Calculated properties

Our DFT code (PBE-D3) gives HF with added CC(F)(F)C(=O)O under 10000 Pa at 180 °C (remark: the pressure is the additive's, beside 1,000 Pa of HF) an additive's share of the nitride etching rate of 0.91, a transition-state energy ETS for the additive-assisted reaction on oxide of 0.01 eV, a log10 of the nitride etch rate in nm/min of 0.52 and a log₁₀(selectivity for nitride) of 5.25.
r2SCAN predicts that the actinium gallium germanide AcGaGe (I4₁md) has an atomic volume of 25.7 Å3/atom.
VASP (PBE) predicts that Ga in Ge(001) under −3% strain exposed to Bi at Δμ_Bi = −0.25 eV has a surface energy γ of 0.561 J m⁻², a mean surface stress of -0.410 N/m, a distance to the nearest phase boundary of 0.25 eV and an energy of the segregated relative to the unsegregated state of 0.0388 eV.
r2SCAN+rVV10 gives a (011̄2)-oriented surface of barium gallium hydride BaGa₂H₂ (P3̄m1) a surface energy σ of 0.99 J m⁻².
PBE predicts that NbRh₄ intermetallic (I4/m) has a mass density of 11.39 g/cm^3, a decomposition energy ΔEd (compound minus competing phases) of 96 meV atom⁻¹, an E_coh of 6.31 eV atom⁻¹ and a DOS(EF) of 1.03 per eV per atom.
HSE06 predicts that Na₂KBN₂ (I4/mmm) has a calculated bandgap energy of 3.09 eV.
r2SCAN gives the sodium erbium chloride Na₃ErCl₆ (C2/m) (remark: 4f moments left out) a total magnetic moment per atom of 0.00 μB per atom.
VASP (PBEsol with hybrid band edges) gives BP:Si (N_Si = 10^19.05 cm⁻³, T_growth = 1100 °C, anion share = 0.4) a log10 of the free hole concentration p in cm⁻³ of 18.24, an acceptor level EA of 0.0826 eV, a log10 of the compensating charge concentration in cm⁻³ of 18.56 and a supersaturation Δμ of 0.115 eV.
r2SCAN predicts that SmAu4Al8 (I4/mmm) (remark: 4f moments left out) has a total magnetic moment per atom of 0.00 μB per atom.
r2SCAN gives MgYGeCl (P3m1) a formation energy of -1.24 eV atom⁻¹.
r2SCAN+rVV10 gives BaPb2O5 (C2/c) a mass density of 7.83 g/cm^3, a decomposition energy ΔEd (compound minus competing phases) of 81 meV atom⁻¹ and an E_coh of 4.38 eV atom⁻¹.
r2SCAN+rVV10 predicts that CuCs₂SbBr₆ (R3m) has a formation energy of -1.20 eV atom⁻¹.